{"compound": "HfZr2TiO8", "space_group": "I-42m", "system": "biaxially strained by +2% in the (001) plane", "method": "DFT-HSE06", "out-of-plane strain ε⊥ for the (001) orientation [%]": -1.138}
{"compound": "SrLuAgS3", "space_group": "Cmcm", "method": "DFT-r2SCAN", "atomic volume [Å³/atom]": 22.4}
{"compound": "Cd2Zn4Se4STe", "space_group": "P1", "system": "same cell size and shape as Mg2Zn4Se4STe", "method": "DD-r²SCANH", "computed band gap [eV]": 2.69}
{"compound": "ZnZr3", "space_group": "P6_3/mmc", "method": "r²SCAN+SOC", "atomic volume [Å³/atom]": 20.6}
{"compound": "Ge7Si3", "space_group": "R3m", "system": "+2.4% biaxial strain in (11-20), no Poisson relaxation", "method": "DFT-r2SCAN", "average nearest-neighbor distance [Å]": 2.440, "shortest bond length from Ge to its first coordination sphere [Å]": 2.442, "distance from Ge to its farthest first-shell neighbor [Å]": 2.512}
{"compound": "H2CdO2", "space_group": "Cm", "system": "+3% biaxial strain in the (001) plane", "method": "DFT-HSE06", "computed smallest valence-to-conduction band gap at the same k-point [eV]": 3.522}
{"compound": "Mg2Al2S2Se3", "space_group": "P-3m1", "method": "HSE06+D3", "remark": "without LO-TO splitting", "highest phonon wavenumber at q = 0 (without LO–TO splitting) [1/cm]": 583}
{"compound": "Rb2SnZn2Te4", "space_group": "C2/m", "method": "r²SCAN+SOC", "atomic volume [Å³/atom]": 34.6}
{"compound": "InGaAlN3", "space_group": "Pmm2", "method": "PBEsol+D3(BJ)", "remark": "doubtful: it includes the strain energy of another functional's geometry", "formation enthalpy [eV/atom]": -0.73}
{"compound": "TiAu2Sn", "space_group": "P4/mmm", "method": "DFT-HSE06", "B0 [GPa]": 130}
{"compound": "half-Heusler MgNiSb", "method": "MACE-MPA-0 (machine-learned potential)", "formation enthalpy [eV/atom]": -0.42}
{"compound": "VWSe2Te2", "space_group": "P3m1", "method": "DFT-HSE06", "remark": "doubtful: it includes the strain energy of another functional's geometry", "formation enthalpy [eV/atom]": -0.50}